{"formula": "tetragonal ZrGaAlGe", "sg": "I-4m2", "xc": "r2SCAN", "shear modulus [GPa]": 72, "Young's modulus [GPa]": 176}
{"formula": "trigonal Ga2GeS2", "sg": "P-3m1", "xc": "r2SCAN+D4", "calculated band gap [eV]": 0.33}
{"formula": "orthorhombic InAl2SbAs2", "sg": "Cmc21", "xc": "r2SCAN+rVV10", "density [g/cm³]": 4.64, "energy above competing phases [meV/atom]": 58, "cohesive energy [eV/atom]": 3.59}
{"formula": "As3Se4", "sg": "C2/m", "case": "(001) surface", "xc": "r2SCAN+D4", "work function [eV]": 4.68}
{"formula": "(001) monoclinic Ca8Hf3GeO16 surface", "sg": "P21/m", "xc": "r2SCAN", "surface energy [J/m²]": 1.30}
{"formula": "YIrSi", "sg": "Pnma", "xc": "r2SCAN", "energy of formation [eV per atom]": -1.14}
{"formula": "monoclinic InNbMoO7", "sg": "P21/m", "xc": "r2SCAN+rVV10", "bulk modulus [GPa]": 88}
{"formula": "Y11AgNb3ReO28", "sg": "P1", "xc": "HSE06", "calculated band gap [eV]": 1.65}
{"formula": "monoclinic Li2Ca13Ge18N32", "sg": "C2", "xc": "r2SCAN", "calculated band gap [eV]": 2.48}
{"formula": "(10-1) monoclinic SbSeBr surface", "sg": "P21/m", "xc": "r2SCAN+D4", "surface energy [J/m²]": 0.20}
{"formula": "rhombohedral Sc3TaC2", "sg": "R-3m", "xc": "r2SCAN", "volume [Å³ per atom]": 16.3}
{"formula": "cubic K9Ga25As20", "sg": "P-43m", "xc": "r2SCAN+rVV10", "volume [Å³ per atom]": 23.0}
{"formula": "Mn2FeOs5", "sg": "Amm2", "case": "(100) surface, slab: large", "xc": "r2SCAN", "adsorption energy of N by r2SCAN [eV]": -1.47, "adsorption energy of O by r2SCAN [eV]": -0.86, "adsorption energy of N less that of O by r2SCAN [eV]": -0.61}
{"formula": "3R-AgFeO2", "xc": "r2SCAN+U", "energy of formation [eV per atom]": -1.17}
{"formula": "cubic Y3Ga3Mo2O12", "sg": "Ia-3d", "xc": "r2SCAN", "volume [Å³ per atom]": 12.2}
{"formula": "cubic NbCu3Po4", "sg": "P-43m", "xc": "r2SCANh", "calculated band gap [eV]": 1.34}
{"formula": "Co7Ni", "sg": "Fm-3m", "xc": "r2SCAN", "volume [Å³ per atom]": 10.8}
{"formula": "tetragonal HfTiTe", "sg": "P4/nmm", "xc": "r2SCAN+D4", "bulk modulus [GPa]": 48}
{"formula": "monoclinic V2W2O11", "sg": "C2/m", "xc": "r2SCAN+U+rVV10", "density [g/cm³]": 5.49, "energy above competing phases [meV/atom]": 26}
{"formula": "(110) orthorhombic MnGeN2 surface", "xc": "r2SCAN", "surface energy [J/m²]": 1.67}
{"formula": "orthorhombic Ag3Po2", "sg": "Pmma", "xc": "r2SCAN", "density [g/cm³]": 9.38, "energy above competing phases [meV/atom]": 18, "cohesive energy [eV/atom]": 2.58, "states at Fermi level [per eV per atom]": 0.40}
{"formula": "YCu2ScTeSe3", "sg": "Pm", "case": "interstitial H", "xc": "the study of a defect (r2SCAN, against HSE06's band edges)", "defect's formation energy in mid-gap, under the growth that favours it [eV]": 1.20}
{"formula": "monoclinic Ac2GaN3", "sg": "C2/c", "xc": "r2SCAN+rVV10", "net moment [μB per atom]": 0.00}
{"formula": "Pr2O2(CN2)", "sg": "P-3m1", "xc": "HSE06", "remark": "4f levels left out", "calculated band gap [eV]": 4.92}
{"formula": "trigonal CoGe3As6", "sg": "P-31m", "case": "ISPIN = 1", "xc": "r2SCAN", "volume [Å³ per atom]": 22.1}
{"formula": "titanite-type CaSi2O5", "sg": "C2/c", "case": "fluorine in an interstitial position", "xc": "r2SCAN, against HSE06's band edges", "defect's donor level, below the conduction-band bottom [eV]": 5.46}
{"formula": "cubic Mn6Ti8O25", "sg": "Pm-3m", "xc": "r2SCAN+rVV10", "density [g/cm³]": 3.74, "cohesive energy [eV/atom]": 6.11}
{"formula": "orthorhombic SiC", "sg": "Pbam", "xc": "r2SCAN", "shear modulus [GPa]": 191, "Young's modulus [GPa]": 445, "measured": "SiC (α, P63mc): shear modulus 171 GPa, Young's modulus 414 GPa (ceramic)"}
{"formula": "(11-26) rhombohedral Mg9Ge2S8 surface", "sg": "R3m", "xc": "r2SCAN", "remark": "may be polar", "surface energy [J/m²]": 0.70}
{"formula": "orthorhombic YFe11Si", "sg": "Pmma", "xc": "r2SCAN", "energy of formation [eV per atom]": -0.12}
{"formula": "orthorhombic MnHf2N4", "sg": "Pnnm", "xc": "r2SCAN", "remark": "the magnetic order is undecided", "largest atomic moment [μB]": 2.73, "magnetisation [T]": 0.43, "size of the spin polarisation at Fermi level [%]": 96, "lead of parallel spins over the best other order [meV per magnetic atom]": 2}
{"formula": "monoclinic Pb2Si2O7", "sg": "C2", "xc": "r2SCAN", "binding energy of a hydrogen-like acceptor [meV]": 215.0, "orbital radius of a hydrogen-like acceptor [Å]": 2.7, "binding energy of a hydrogen-like donor [meV]": 136.8, "orbital radius of a hydrogen-like donor [Å]": 4.3, "static permittivity that screens a point charge": 13.1}